First-principles data

an isolated H adatom on Mo(211) was studied in transition-state theory on RPBE with r2SCAN+rVV10's prefactor (remark: the same calculation in r2SCAN+rVV10 missed its lab check on barriers), where its rate per path of hopping in the easiest direction (25 °C) equals 1.4e+07 s⁻¹, its rate per path of hopping in the easiest direction (100 °C) equals 2.2e+08 s⁻¹, its rate per path of hopping in the easiest direction (250 °C) equals 5.2e+09 s⁻¹ and its rate per path of hopping in the easiest direction (400 °C) equals 3.1e+10 s⁻¹. a single W adatom on graphene under 3% of biaxial tension was studied in transition-state theory on r2SCAN+rVV10 (remark: this method missed its lab check on barriers; functionals disagree on its spin; only a scale, as the barrier is under 3 kT), where its rate per path of hopping in the easiest direction (25 °C) equals 4.2e+11 s⁻¹, its rate per path of hopping in the easiest direction (100 °C) equals 5.3e+11 s⁻¹, its rate per path of hopping in the easiest direction (250 °C) equals 6.8e+11 s⁻¹ and its rate per path of hopping in the easiest direction (400 °C) equals 7.8e+11 s⁻¹. one Ni atom adsorbed on the Al(111) slab with an applied equibiaxial tensile strain of 1.5% was studied in transition-state theory on PBEsol with r2SCAN+rVV10's prefactor (remark: not checked against measurements; only a scale, as the barrier is under 3 kT), where its rate per path of hopping in the easiest direction (250 °C) equals 2e+11 s⁻¹ and its rate per path of hopping in the easiest direction (400 °C) equals 3.7e+11 s⁻¹. a single Na adatom on Fe(100) was studied in transition-state theory on RPBE (remark: the same calculation in r2SCAN+rVV10 missed its lab check on barriers; only a scale, as the barrier is under 3 kT), where its rate per path of hopping in the easiest direction (25 °C) equals 1.1e+11 s⁻¹, its rate per path of hopping in the easiest direction (100 °C) equals 1.9e+11 s⁻¹, its rate per path of hopping in the easiest direction (250 °C) equals 3.5e+11 s⁻¹ and its rate per path of hopping in the easiest direction (400 °C) equals 4.9e+11 s⁻¹. a lone Y adatom on the Ru(0001)-(1×1)-H surface with H at the fcc sites was studied in transition-state theory on r2SCAN+rVV10 (remark: this method missed its lab check on barriers; the adatom is metastable, as it's lower once it enters or rearranges the surface), where its rate per path of hopping in the easiest direction (25 °C) equals 6900 s⁻¹, its rate per path of hopping in the easiest direction (100 °C) equals 340000 s⁻¹, its rate per path of hopping in the easiest direction (250 °C) equals 2.8e+07 s⁻¹ and its rate per path of hopping in the easiest direction (400 °C) equals 3.3e+08 s⁻¹. Within transition-state theory on RPBE with r2SCAN+rVV10's prefactor, a single Hf adatom on uncoated ZrN(100) (remark: the same calculation in r2SCAN+rVV10 missed its lab check on barriers; the program warned about an electronic state) is found to have a rate per path of hopping in the easiest direction (25 °C) of 0.0010 s⁻¹, a rate per path of hopping in the easiest direction (100 °C) of 1.1 s⁻¹, a rate per path of hopping in the easiest direction (250 °C) of 3400 s⁻¹ and a rate per path of hopping in the easiest direction (400 °C) of 290000 s⁻¹. Within transition-state theory on r2SCAN+rVV10, one Ni adatom on the Au(111) surface biaxially compressed by 1.5% (remark: not checked against measurements) is found to have a rate per path of hopping in the easiest direction (25 °C) of 1.9e+10 s⁻¹ and a rate per path of hopping in the easiest direction (100 °C) of 5.4e+10 s⁻¹. Within transition-state theory on RPBE, a single Co adatom on one layer of pseudomorphic Pd on Cu(100) (remark: not checked against measurements; the adatom is partly embedded, or the surface buckles under it; probably depends on the cell's size; the added element's arrangement is assumed; the prefactor is assumed, and may be tenfold off) is found to have a rate per path of hopping in the easiest direction (25 °C) of 24000 s⁻¹, a rate per path of hopping in the easiest direction (100 °C) of 1.5e+06 s⁻¹, a rate per path of hopping in the easiest direction (250 °C) of 1.7e+08 s⁻¹ and a rate per path of hopping in the easiest direction (400 °C) of 2.6e+09 s⁻¹. an isolated Zn adatom on Rh(111) was studied in transition-state theory on PBEsol (remark: the same calculation in r2SCAN+rVV10 missed its lab check on barriers; only a scale, as the barrier is under 3 kT), where its rate per path of hopping in the easiest direction (250 °C) equals 1.6e+11 s⁻¹ and its rate per path of hopping in the easiest direction (400 °C) equals 2.8e+11 s⁻¹. Within transition-state theory on RPBE with r2SCAN+rVV10's prefactor, an isolated Cl adatom on Ag(100) (remark: the same calculation in r2SCAN+rVV10 missed its lab check on barriers; only a scale, as the barrier is under 3 kT) is found to have a rate per path of hopping in the easiest direction (25 °C) of 1.6e+11 s⁻¹, a rate per path of hopping in the easiest direction (100 °C) of 2.3e+11 s⁻¹, a rate per path of hopping in the easiest direction (250 °C) of 3.7e+11 s⁻¹ and a rate per path of hopping in the easiest direction (400 °C) of 4.8e+11 s⁻¹. a single Co adatom on Ta(110) with Zn in a quarter of its top layer was studied in transition-state theory on r2SCAN+rVV10 (remark: not checked against measurements; functionals disagree on its spin; the added element's arrangement is assumed), where its rate per path of hopping in the easiest direction (25 °C) equals 0.036 s⁻¹, its rate per path of hopping in the easiest direction (100 °C) equals 26 s⁻¹, its rate per path of hopping in the easiest direction (250 °C) equals 46000 s⁻¹ and its rate per path of hopping in the easiest direction (400 °C) equals 2.9e+06 s⁻¹. Within transition-state theory on r2SCAN+rVV10, a single indium adatom on the (111) surface of TiN with a full monolayer of oxygen where the next nitrogen layer would be (remark: this method missed its lab check on barriers; an idealized termination; only a scale, as the barrier is under 3 kT) is found to have a rate per path of hopping in the easiest direction (25 °C) of 1.2e+11 s⁻¹, a rate per path of hopping in the easiest direction (100 °C) of 1.9e+11 s⁻¹, a rate per path of hopping in the easiest direction (250 °C) of 3.1e+11 s⁻¹ and a rate per path of hopping in the easiest direction (400 °C) of 4.1e+11 s⁻¹. a single Rh adatom on Os(0001) was studied in transition-state theory on r2SCAN+rVV10 (remark: this method missed its lab check on barriers), where its rate per path of hopping in the easiest direction (25 °C) equals 6400 s⁻¹, its rate per path of hopping in the easiest direction (100 °C) equals 370000 s⁻¹, its rate per path of hopping in the easiest direction (250 °C) equals 3.8e+07 s⁻¹ and its rate per path of hopping in the easiest direction (400 °C) equals 4.9e+08 s⁻¹. Within transition-state theory on RPBE, a single Mo adatom on the W(110) surface whose outermost layer is one-quarter Ge (remark: not checked against measurements; the adatom is metastable, as it's lower once it enters or rearranges the surface; the added element's arrangement is assumed; the prefactor is assumed, and may be tenfold off) is found to have a rate per path of hopping in the easiest direction (25 °C) of 0.012 s⁻¹, a rate per path of hopping in the easiest direction (100 °C) of 13 s⁻¹, a rate per path of hopping in the easiest direction (250 °C) of 44000 s⁻¹ and a rate per path of hopping in the easiest direction (400 °C) of 4.2e+06 s⁻¹. Within transition-state theory on rev-vdW-DF2 with r2SCAN+rVV10's prefactor, a single silver adatom supported on monolayer HfSe2 in the 1T phase (remark: the same calculation in r2SCAN+rVV10 missed its lab check on barriers) is found to have a rate per path of hopping in the easiest direction (25 °C) of 4.1e+08 s⁻¹, a rate per path of hopping in the easiest direction (100 °C) of 2.2e+09 s⁻¹, a rate per path of hopping in the easiest direction (250 °C) of 1.5e+10 s⁻¹ and a rate per path of hopping in the easiest direction (400 °C) of 4.2e+10 s⁻¹. an isolated Na adatom on Pt(111) was studied in transition-state theory on RPBE with r2SCAN+rVV10's prefactor (remark: the same calculation in r2SCAN+rVV10 missed its lab check on barriers; only a scale, as the barrier is under 3 kT), where its rate per path of hopping in the easiest direction (25 °C) equals 5.1e+11 s⁻¹, its rate per path of hopping in the easiest direction (100 °C) equals 6.2e+11 s⁻¹, its rate per path of hopping in the easiest direction (250 °C) equals 7.8e+11 s⁻¹ and its rate per path of hopping in the easiest direction (400 °C) equals 8.8e+11 s⁻¹. Within transition-state theory on rev-vdW-DF2, a lone rhodium adatom on otherwise adsorbate-free β-Mo2N(001) (remark: the same calculation in r2SCAN+rVV10 missed its lab check on barriers) is found to have a rate per path of hopping in the easiest direction (25 °C) of 7.9e-07 s⁻¹, a rate per path of hopping in the easiest direction (100 °C) of 0.0035 s⁻¹, a rate per path of hopping in the easiest direction (250 °C) of 51 s⁻¹ and a rate per path of hopping in the easiest direction (400 °C) of 10000 s⁻¹. a single Mg adatom on uncoated NiAl(110) was studied in transition-state theory on RPBE with r2SCAN+rVV10's prefactor (remark: the same calculation in r2SCAN+rVV10 missed its lab check on barriers), where its rate per path of hopping in the easiest direction (25 °C) equals 7.9e+08 s⁻¹, its rate per path of hopping in the easiest direction (100 °C) equals 5.4e+09 s⁻¹, its rate per path of hopping in the easiest direction (250 °C) equals 4.8e+10 s⁻¹ and its rate per path of hopping in the easiest direction (400 °C) equals 1.6e+11 s⁻¹. Within transition-state theory on rev-vdW-DF2 with r2SCAN+rVV10's prefactor, a single Co adatom on bare rutile TiO2(110) (remark: the same calculation in r2SCAN+rVV10 missed its lab check on barriers; the adatom is metastable, as it's lower once it enters or rearranges the surface; depends on the slab's thickness) is found to have a rate per path of hopping in the easiest direction (25 °C) of 530 s⁻¹, a rate per path of hopping in the easiest direction (100 °C) of 52000 s⁻¹, a rate per path of hopping in the easiest direction (250 °C) of 9.5e+06 s⁻¹ and a rate per path of hopping in the easiest direction (400 °C) of 1.7e+08 s⁻¹. Within transition-state theory on PBEsol with r2SCAN+rVV10's prefactor, an isolated Zn adatom on Nb(110) (remark: the same calculation in r2SCAN+rVV10 missed its lab check on barriers; only a scale, as the barrier is under 3 kT) is found to have a rate per path of hopping in the easiest direction (400 °C) of 8.9e+10 s⁻¹. an isolated Bi adatom on Mg(0001) was studied in transition-state theory on PBEsol with r2SCAN+rVV10's prefactor (remark: the same calculation in r2SCAN+rVV10 missed its lab check on barriers; only a scale, as the barrier is under 3 kT), where its rate per path of hopping in the easiest direction (250 °C) equals 1.4e+11 s⁻¹ and its rate per path of hopping in the easiest direction (400 °C) equals 2.3e+11 s⁻¹. a single Os adatom on bare tetragonal W2N(001), of the β-Mo2N type was studied in transition-state theory on RPBE with rev-vdW-DF2's prefactor (remark: the same calculation in r2SCAN+rVV10 missed its lab check on barriers; the adatom is metastable, as it's lower once it enters or rearranges the surface; the surface is metastable, as it has a lower form), where its rate per path of hopping in the easiest direction (25 °C) equals 1.8e-12 s⁻¹, its rate per path of hopping in the easiest direction (100 °C) equals 1.1e-07 s⁻¹, its rate per path of hopping in the easiest direction (250 °C) equals 0.031 s⁻¹ and its rate per path of hopping in the easiest direction (400 °C) equals 32 s⁻¹. Within transition-state theory on RPBE with rev-vdW-DF2's prefactor, a single hafnium adatom on the clean tantalum-terminated (0001) surface of θ-TaN (remark: the same calculation in r2SCAN+rVV10 missed its lab check on barriers) is found to have a rate per path of hopping in the easiest direction (25 °C) of 2.7e+08 s⁻¹, a rate per path of hopping in the easiest direction (100 °C) of 1.6e+09 s⁻¹, a rate per path of hopping in the easiest direction (250 °C) of 1.2e+10 s⁻¹ and a rate per path of hopping in the easiest direction (400 °C) of 3.5e+10 s⁻¹. Within transition-state theory on rev-vdW-DF2 with r2SCAN+rVV10's prefactor, a single Sb adatom on 1L-WSe2 (remark: the same calculation in r2SCAN+rVV10 missed its lab check on barriers; only a scale, as the barrier is under 3 kT) is found to have a rate per path of hopping in the easiest direction (25 °C) of 1.9e+11 s⁻¹, a rate per path of hopping in the easiest direction (100 °C) of 2.2e+11 s⁻¹, a rate per path of hopping in the easiest direction (250 °C) of 2.6e+11 s⁻¹ and a rate per path of hopping in the easiest direction (400 °C) of 2.9e+11 s⁻¹. one Al atom adsorbed on the Co(0001) slab with an applied equibiaxial tensile strain of 1.5% was studied in transition-state theory on r2SCAN+rVV10 with RPBE's prefactor (remark: not checked against measurements), where its rate per path of hopping in the easiest direction (25 °C) equals 5.3e+09 s⁻¹, its rate per path of hopping in the easiest direction (100 °C) equals 1.8e+10 s⁻¹ and its rate per path of hopping in the easiest direction (250 °C) equals 7e+10 s⁻¹. a single Si adatom on uncoated InP(110) was studied in transition-state theory on rev-vdW-DF2 with r2SCAN+rVV10's prefactor (remark: the same calculation in r2SCAN+rVV10 missed its lab check on barriers; a lower route may have been missed; the adatom is metastable, as it's lower once it enters or rearranges the surface), where its rate per path of hopping in the easiest direction (25 °C) equals 200000 s⁻¹, its rate per path of hopping in the easiest direction (100 °C) equals 6.5e+06 s⁻¹, its rate per path of hopping in the easiest direction (250 °C) equals 3.3e+08 s⁻¹ and its rate per path of hopping in the easiest direction (400 °C) equals 3e+09 s⁻¹. Within transition-state theory on rev-vdW-DF2 with r2SCAN+rVV10's prefactor, a single Na adatom on 4H-SiC(0001), with one H on each top Si atom (remark: the same calculation in r2SCAN+rVV10 missed its lab check on barriers; only a scale, as the barrier is under 3 kT) is found to have a rate per path of hopping in the easiest direction (25 °C) of 9.1e+11 s⁻¹, a rate per path of hopping in the easiest direction (100 °C) of 1.1e+12 s⁻¹, a rate per path of hopping in the easiest direction (250 °C) of 1.4e+12 s⁻¹ and a rate per path of hopping in the easiest direction (400 °C) of 1.5e+12 s⁻¹. Within transition-state theory on r2SCAN+rVV10, a single vanadium adatom supported on monolayer HfS2 in the 1T phase (remark: this method missed its lab check on barriers; relaxed in another spin state, of nearly the same energy; may depend on the cell and k-mesh) is found to have a rate per path of hopping in the easiest direction (25 °C) of 1.5 s⁻¹, a rate per path of hopping in the easiest direction (100 °C) of 520 s⁻¹, a rate per path of hopping in the easiest direction (250 °C) of 410000 s⁻¹ and a rate per path of hopping in the easiest direction (400 °C) of 1.7e+07 s⁻¹. a single nickel adatom supported on monolayer SnS2 in the 1T phase was studied in transition-state theory on PBEsol with r2SCAN+rVV10's prefactor (remark: the same calculation in r2SCAN+rVV10 missed its lab check on barriers), where its rate per path of hopping in the easiest direction (25 °C) equals 4.2e-12 s⁻¹, its rate per path of hopping in the easiest direction (100 °C) equals 3.4e-07 s⁻¹, its rate per path of hopping in the easiest direction (250 °C) equals 0.13 s⁻¹ and its rate per path of hopping in the easiest direction (400 °C) equals 170 s⁻¹. Sn/WC(0001) (W-terminated, clean), single adatom was studied in transition-state theory on RPBE with r2SCAN+rVV10's prefactor (remark: the same calculation in r2SCAN+rVV10 missed its lab check on barriers), where its rate per path of hopping in the easiest direction (25 °C) equals 3.3e+08 s⁻¹, its rate per path of hopping in the easiest direction (100 °C) equals 1.7e+09 s⁻¹, its rate per path of hopping in the easiest direction (250 °C) equals 1.1e+10 s⁻¹ and its rate per path of hopping in the easiest direction (400 °C) equals 3.1e+10 s⁻¹. an isolated Ga adatom on Ni(100) was studied in transition-state theory on r2SCAN+rVV10 with RPBE's prefactor (remark: this method missed its lab check on barriers), where its rate per path of hopping in the easiest direction (25 °C) equals 1500 s⁻¹, its rate per path of hopping in the easiest direction (100 °C) equals 120000 s⁻¹, its rate per path of hopping in the easiest direction (250 °C) equals 1.8e+07 s⁻¹ and its rate per path of hopping in the easiest direction (400 °C) equals 2.9e+08 s⁻¹. a single Re adatom on clean α-Al2O3(0001) was studied in transition-state theory on PBEsol with r2SCAN+rVV10's prefactor (remark: the same calculation in r2SCAN+rVV10 missed its lab check on barriers), where its rate per path of hopping in the easiest direction (25 °C) equals 1.1e+08 s⁻¹, its rate per path of hopping in the easiest direction (100 °C) equals 7.6e+08 s⁻¹, its rate per path of hopping in the easiest direction (250 °C) equals 6.7e+09 s⁻¹ and its rate per path of hopping in the easiest direction (400 °C) equals 2.3e+10 s⁻¹.